The (10$\bar{1}$2) face of hexagonal CaAs (calcium arsenide) (P$\bar{6}$2m) was studied in r2SCAN, where its E$_{surf}$ equals 0.91 J m⁻².
Within r2SCAN+rVV10, a rhombohedral Mg$_4$ON$_2$(10$\bar{1}$1) slab (R3m) (remark: may be polar) is found to have an E$_{surf}$ of 1.44 J m⁻².